Compound, Space group, Case, Functional, Remark, ΔE_sub [eV]
A15 V3Ge, "Pm-3n, cubic", "Cu_V center, substitution level 1/24", r²SCAN, -, 0.62
Hf4SiC2, "P2_1/m, monoclinic", "B_C center, substitution level 1/8", MS-B86bl, doubtful: it includes the strain energy of another functional's geometry, 0.98
RbKHgTe, "F-43m, cubic", "Li_K center, substitution level 1/8", r²SCAN, -, 0.71
ScAg2Sb, "P4/mmm, tetragonal", "Nb_Sc center, substitution level 1/8", GGA-PBEsol, -, 1.91